Calculated properties

r2SCAN+rVV10 gives the reaction [C2H3O2]* + WF6 → F* + [C2H3O2]WF5 at a full inhibitor layer of acetic acid (bound by AcOH + OH* → C2H3O2* + H2O; 3.4 per nm²), less one molecule per cell, on amorphous SiO₂ film surface with an areal OH density of 4.1/nm² (cell footprint 1.45 nm²) (remark: an unconfirmed saddle; one patch of a glass that a learned potential made; the slab has a lower form) an atoms-in-molecules (AIM) charge of the reacting Si atom at the transition state of 3.35 e, an atoms-in-molecules (AIM) charge of the reacting O atom at the transition state of -1.16 e, an atoms-in-molecules (AIM) charge of the reacting W atom at the transition state of 3.39 e and an atoms-in-molecules (AIM) charge of the reacting F atom at the transition state of -0.74 e.